GGA-PBEsol gives Ag4TeSeS4 (Cm) an optical reflectivity at a wavelength of 589 nm of 52.61 %, an index of refraction at 589 nm of 2.898, an extinction coefficient at 589 nm of 3.044, an index of refraction at 193 nm of 1.286 and an extinction coefficient at 193 nm of 1.698.